DFT results

| Compound | Space group | Functional | Perfect-crystal positron annihilation lifetime [ps] |
|---|---|---|---|
| pyrochlore Hg$_{2}$Ni$_{2}$SF$_{6}$ | - | r²SCAN, with the LDA for the positron | 158.9 |
| cobalt | Fm$\bar{3}$m | r²SCAN, with the LDA for the positron | 93.5 |
| ε-ditungsten carbide | - | r²SCAN, with the LDA for the positron | 107 |
| Tl2Mn2O7 | Fd-3m | r²SCAN, with the LDA for the positron | 135.7 |
| CBTSe | Ama2 | r²SCAN, with the LDA for the positron | 254 |
| La$_{2}$Ag$_{2}$Zn$_{15}$ | R$\bar{3}$m | r²SCAN, with the LDA for the positron | 164 |